crystal & space group & system & functional & remark & result \\
\hline
Rh(CH2CHCH2)(CO)2 adsorbed on the Rh(211) surface precovered with 11.2 × 10^14 H atoms/cm² & - & cell cross-section 1.07 nm^2 & rev-vdW-DF2 & this method missed its lab check on clean surfaces; it binds differently on the clean surface & E_ads − E_ads(clean surface), positive if weaker 0.96 eV \\
N1 Ta2 & P-31m, no. 162 & interstitial bromine (Br_i) diffusion & r2SCAN+rVV10 on rescaled r2SCAN geometries & not checked against measurements; the lowest interstitial has a host atom off its site, which may take a high barrier to reach; in the undisturbed crystal it would dissolve less, bind to vacancies more strongly and perhaps move faster; the small cell strains the interstitial, raising its energy; the small cell strains the saddle, raising its energy; reaching this path from the most stable site may cost more & migration energy E_m within the (001) plane excluding ZPE 0.63 eV; diffusion barrier in the (001) plane with r2SCAN zero-point correction 0.62 eV \\
periclase (MgO) & - & germanium-for-magnesium substitution, μ_tot(q = +1) = 1 μB, μ_tot(q = 0) = 0 μB & r2SCAN + one-dimensional multiphonon theory with HSE06 coupling & one charge is never the lowest (negative U); from an extrapolated curve; other routes probably dominate; such values missed their lab check badly, and real capture can be far faster & electron trapping cross-section at 300 K, direct multiphonon mechanism, trap charge +1 before capture 7.6e-15 cm² \\
perovskite BaTiO3 with 2 Nd for Ba and 2 Al for Ti in 8 formula units & - & one quasi-random cell, stress-free, space group Cm, pseudocubic axes a ≤ b ≤ c & DFT-LDA & not checked against measurements; the cell is polar, so this may be a frozen ferroelectric's response; includes local shifts around the defects & P_ion (formal charges) 8.8 μC/cm² \\